Calculated properties

| compound | system | functional | shortest ruthenium-aluminum distance [Å] | expansion normal to the boundary relative to the clean boundary [Å] |
|---|---|---|---|---|
| substitutional Ru on the Sc sublattice at the Σ3 (112)[1-10] symmetric tilt boundary in L12 Al3Sc | segregant areal density 1.22 nm^-2 | r2SCAN meta-GGA | 2.56 | -0.14 |